Calculated properties

Compound  Symmetry  System  Theory  Remark  Result  experiment
Ti4Pt4In2BiSb  I-4  +4.5% uniaxial strain along [110]  r2SCAN  -  atomic volume 20.5 Å³/atom  -
LaBr$_{2}$  R3m, no. 160  +2.4% (0001) biaxial strain  rVV10  -  lowest optical-branch frequency at the BZ center (negative for an imaginary mode) 85.76 cm^-1  -
Zn$_{3}$Al$_{2}$S$_{5}$Se  R3, no. 146  -1% (0001) biaxial strain  r2SCAN+D3(BJ)  -  one-third of the trace of the high-frequency dielectric tensor 5.106; direction-averaged n(0) 2.260; birefringence n$_{∥}$ − n$_{⊥}$ relative to the optic axis 0.024  -
Nb$_{3}$V$_{3}$AlSn  R3, no. 146  -  OFR2  -  theoretical energy band gap 0.00 eV  -
SrSnO$_{3}$  Cmcm, no. 63  -  HSE06  -  theoretical energy band gap 4.13 eV  SrSnO3 (Pnma): optical gap 3.88 eV (298 K, direct allowed transition, undoped, UV-visible absorption)
MgAgAl  Cmcm, no. 63  -  PBEsol  without LO-TO splitting  maximum zone-center phonon frequency (no LO-TO splitting) 410 cm^-1  -
Mg2Cd3S5  R-3m  on the lattice of Mg2Pb3S5  PBEsol  without LO-TO splitting  maximum zone-center phonon frequency (no LO-TO splitting) 293 cm^-1  -
NbMoCN  R3m, no. 160  pressurized to 2.5 GPa  PET-OMAD-S (machine-learned potential)  without LO-TO splitting  maximum zone-center phonon frequency (no LO-TO splitting) 703 cm^-1  -
Nb$_{2}$CrMn  Fm$\bar{3}$m, no. 225  lattice parameters set to Nb$_{2}$CrRu values  PBEsol  -  DOS within ~0.2 eV of E$_{F}$ 0.825 states/eV per atom; maximum site-projected spin moment 0.002 Bohr magnetons  -
RbOsF$_{6}$  R$\bar{3}$, no. 148  lattice parameters set to KOsF$_{6}$ values  HSE06  -  nearest-neighbor distance averaged over all atoms 2.013 Å; mean distance d$_{avg}$ of the 12 nearest atoms from the Rb site 3.032 Å  -
MnInNO  Pmc2$_{1}$, no. 26  -  TASK  not the ground state  DOS within ~0.2 eV of E$_{F}$ 0.072 states/eV per atom; near-E$_{F}$ spin polarization 81.71 %; maximum site-projected spin moment 4.502 Bohr magnetons  -
HfCu$_{4}$Zn  F$\bar{4}$3m, no. 216  -  PBEsol  -  bulk modulus B$_{0}$ 157 GPa  -
MnHgCl$_{2}$  C2/m, no. 12  +2.4% (010) biaxial strain  PBEsol  -  atomic volume 26.6 Å³/atom  -
Au5Ag  Cmmm  -1% uniaxial strain along [010]  PBEsol  -  atomic volume 16.9 Å³/atom  -
Ti$_{3}$W$_{2}$  R$\bar{3}$m, no. 166  -  HISS  -  theoretical energy band gap 0.00 eV  -
Bi3SbSe3Te3  R3m  -  PET-MAD-S 1.6+D3(BJ) (machine-learned potential)  -  G$_{VRH}$ 17.78 GPa; Young's modulus (Voigt–Reuss–Hill average) 45.31 GPa; elastic stiffness constant C$_{11}$ 67.75 GPa; elastic stiffness constant C$_{12}$ 21.91 GPa; elastic stiffness constant C$_{13}$ 22.71 GPa; elastic stiffness constant C$_{33}$ 39.92 GPa  -
CaAgBiO4  I-4  -  PBEsol  doubtful  cell parameter along the c axis 10.16 Å  -
B3 BeS  -  +2% (110) biaxial strain  PBEsol  without LO-TO splitting  maximum zone-center phonon frequency (no LO-TO splitting) 566 cm^-1  -
MgPb$_{2}$SSe$_{2}$  Cmc2$_{1}$, no. 36  -  PBEsol  -  atomic volume 26.4 Å³/atom  -
rock-salt TiN  Fm-3m  -  TPSS  -  DOS within ~0.2 eV of E$_{F}$ 0.415 states/eV per atom; average electron speed at the Fermi level 7.151 10⁵ m/s  -
Li$_{2}$BrClF$_{8}$  P$\bar{4}$, no. 81  -  r2SCAN  -  one-third of the trace of the high-frequency dielectric tensor 2.275; direction-averaged n(0) 1.508; birefringence n$_{∥}$ − n$_{⊥}$ relative to the optic axis -0.287  -
TaW$_{4}$  P$\bar{1}$, no. 2  -  LAK  -  DOS within ~0.4 eV of E$_{F}$ 0.353 states/eV per atom  -
V3Mo5  P4/mmm  -1.5% biaxial strain in the (001) plane, other dimensions held  HSE06  -  DOS within ~0.2 eV of E$_{F}$ 0.435 states/eV per atom; strain-induced change in total energy 13.20 meV/atom; average in-plane stress (tensile positive) -10.25 GPa  -
LiFeSeS  I2$_{1}$2$_{1}$2$_{1}$, no. 24  -  r2SCAN+rVV10  not the ground state; doubtful  theoretical energy band gap 0.00 eV  -
YZrNi$_{4}$Al$_{2}$  P$\bar{6}$m2, no. 187  -  SG4  -  atomic volume 15.1 Å³/atom  -
In$_{2}$Al$_{2}$SbAs$_{3}$  Cm, no. 8  -  r2SCAN+D3(BJ)+SOC  -  theoretical direct gap E$_{g}$,dir 0.730 eV  -
LaMn$_{2}$Ga$_{2}$  I4/mmm, no. 139  -  MACE-MPA-0 (machine-learned potential)  not the ground state  lowest optical-branch frequency at the BZ center (negative for an imaginary mode) 80.43 cm^-1  -
CdSnS$_{2}$  C2/m, no. 12  -  r2SCAN  -  lowest optical-branch frequency at the BZ center (negative for an imaginary mode) 30.31 cm^-1  -
K$_{6}$OTe$_{2}$  P$\bar{3}$m1, no. 164  -  SOGGA11-X  -  theoretical energy band gap 4.11 eV  -
Zr$_{3}$TaNi$_{2}$  Fmm2, no. 42  -  r2SCAN+rVV10  -  DOS within ~0.2 eV of E$_{F}$ 0.863 states/eV per atom  -
Sc$_{2}$CdGa  Fm$\bar{3}$m, no. 225  -  r2SCAN  without LO-TO splitting  maximum zone-center phonon frequency (no LO-TO splitting) 216 cm^-1  -
ScGaAl2N4  P4mm  at 6 GPa  M08-HX  -  theoretical direct gap E$_{g}$,dir 4.657 eV  -